Simulation summary

| crystal | symmetry | system | functional | result |
|---|---|---|---|---|
| Sr4SnN4 | P-1 | Na on Sr's site | r2SCAN, against HSE06's band edges | donor level below the CBM 0.88 eV; depth of the defect's deepest level from the nearer band edge 0.77 eV; dopant acceptor ionisation energy from the valence-band edge 0.77 eV |
| MgGeWN4 | R3 | Al on Mg's site | r2SCAN, against HSE06's band edges | donor level below the CBM 0.61 eV; depth of the defect's deepest level from the nearer band edge 0.61 eV |